At the HSE06-D3(BJ)//r2SCAN+rVV10 level, the reaction Ti(NMe2)4 → Ti(NMe2)3* + NMe2* (dissociative adsorption) on bare Ge(100), with buckled dimers (p(2×2)) (1.28 nm² cell) (remark: r2SCAN+rVV10 missed its lab check on barriers; a higher saddle may lie on the way; a more strongly bound state lies off this path; the saddle covers only a later part of the step) shows an activation energy from the adsorbed state of 0.30 eV and an overall reaction barrier, maximum energy rise from any state to a subsequent state of 0.30 eV.